bare Al(111) surface, surface Al atom (bonded to 9 Al, and to Si of the adsorbate; 0.2 Å above the adsorbate-free surface's top heavy atom) beside the adsorbed product of the step SiH3(NiPr2) → SiH3* + NiPr2*, surface coverage 0.91 nm⁻² by PBEsol ΔSCF on r2SCAN+rVV10 geometries (remark: its lab check passed, but had no case like this; the product may have lower forms) → E<sub>B</sub>(Al 2p3/2) (E<sub>F</sub> = 0, calibrated to one experimental line) 72.57 eV, binding energy offset of the aluminum 2p3/2 photoemission peak from the substrate's own peak -0.08 eV